DFT results

PdIr2Zr [No. 123], Sc_Zr defect, 1 in 8; r2SCAN+rVV10; substitution energy E_sub 0.27 eV
sodium azide [No. 166], (10-10) slab, 8.4 Å film; DFT-LDA; ionisation energy 4.47 eV
InBiTe2 [R3m]; DFT (PBEsol); computed occupied-unoccupied gap 0.000 eV
chalcopyrite CuBS2, Ti_Cu defect, 10% Ti; PBEsol+DMFT; largest long-lived d-shell local moment in the paramagnetic state 2.468 μB; largest unscreened (instantaneous) d-shell local moment 2.662 μB
TiMo3S2Te6 [P3m1], neutral Mo-on-Te antisite (site 4 of 6), 36-atom cell, from the pure elements; DFT-LDA (remark: doubtful: it includes the strain energy of another functional's geometry); defect formation energy 4.33 eV
SrTe2 [No. 140], (100) slab, 6.9 Å film; DFT (PBEsol); ionisation energy 5.14 eV
Ga5Cu2Ba [No. 71]; optPBE-vdW (remark: doubtful: it includes the strain energy of another functional's geometry); ΔH_f -0.27 eV per atom
SnZnRhIr [No. 216], (110) slab, 4.4 Å film; HSEsol (remark: doubtful: it includes the strain energy of another functional's geometry); surface formation energy 1.75 J/m²
Ni3Ti2Si4 [No. 64], (110) slab, 4.7 Å film; r2SCAN+rVV10; DOS within ~0.2 eV of E_F 0.704 states/eV per atom
AlPSe3 [No. 146], free-standing 2D crystal, 1 layer; DFT-LDA (remark: doubtful); ionisation energy 4.88 eV
ZrWN [P4/nmm]; r2SCAN+SOC; DOS within ~0.4 eV of E_F 0.856 states/eV per atom
ScHfZr2N [P2/m], W substituting for Sc, 1 in 6; r2SCAN+SOC; DOS within ~0.4 eV of E_F 0.769 states/eV per atom